{"compound": "monoclinic hafnium dioxide", "space_group": "P21/c", "system": "In_Hf-N_O complex, charge +3, spin 1/2, on the O site with 3 Hf at a mean 2.08 Å, about C1 symmetry, nucleus: O with 1 N at 1.37 Å and 3 Hf at 2.24 to 2.38 Å, 1.37 Å from the atom with the most spin", "method": "DD-PBE0 on HSE06 geometries", "isotropic hyperfine interaction with the oxygen-17 nucleus [MHz]": -12.4, "¹⁷O anisotropic hfi parameter (A∥ − a)/2 [MHz]": -21.3, "¹⁷O quadrupole coupling constant [MHz]": -12.2, "spin-up minus spin-down electron count in the atom's Voronoi cell [electrons]": 0.110}
{"compound": "m-zirconium oxide", "system": "Hf_Zr-Ti_Zr complex, charge -2, spin 1, about C1 symmetry, nucleus: O with 2 Zr at 1.98 to 2.06 Å and 1 Ti at 2.15 Å, 2.15 Å from the atom with the most spin", "method": "r2SCAN on HSE06 geometries", "remark": "in a test radical the isotropic part was over 25% off the all-electron value", "isotropic hyperfine interaction with the oxygen-17 nucleus [MHz]": 1.01, "¹⁷O anisotropic hfi parameter (A∥ − a)/2 [MHz]": 0.33}
{"compound": "α-Al2O3", "space_group": "R-3c", "system": "Mg on Al's site next to Zr on Al's site, charge -1, spin 1/2, about C1 symmetry, nucleus: O with 3 Al at 1.82 to 1.94 Å and 1 Zr at 2.09 Å, 2.09 Å from the atom with the most spin", "method": "DFT-HSE06", "isotropic hyperfine interaction with the oxygen-17 nucleus [MHz]": 1.43, "¹⁷O anisotropic hfi parameter (A∥ − a)/2 [MHz]": -5.14, "¹⁷O quadrupole coupling constant [MHz]": -2.71, "EFG asymmetry parameter η": 0.83, "spin-up minus spin-down electron count in the atom's Voronoi cell [electrons]": 0.062, "net p-electron spin within the atom's projector augmented-wave sphere [electrons]": 0.012}
{"compound": "beta-gallia", "space_group": "C2/m", "system": "Re_Ga, charge +1, spin 3/2, on the Ga site with 6 O at a mean 2.00 Å, about Cs symmetry, nucleus: O with 2 Ga at 1.86 to 1.98 Å and 1 Re at 2.00 Å, 2.0 Å from the atom with the most spin, mean of 2 alike", "method": "DD-PBE0 on HSE06 geometries", "isotropic hyperfine interaction with the oxygen-17 nucleus [MHz]": -1.80, "¹⁷O anisotropic hfi parameter (A∥ − a)/2 [MHz]": -3.26, "¹⁷O quadrupole coupling constant [MHz]": 5.10, "spin-up minus spin-down electron count in the atom's Voronoi cell [electrons]": 0.115}